rVV10 run on W4AlC2As (P-6m2) (remark: doubtful: it includes the strain energy of another functional's geometry) finished: energy of formation = 0.22 eV/atom
DFT (LDA) run on ordered In0.25Ga0.25Al0.5N (Cm) (remark: doubtful: it includes the strain energy of another functional's geometry) finished: energy of formation = -1.07 eV/atom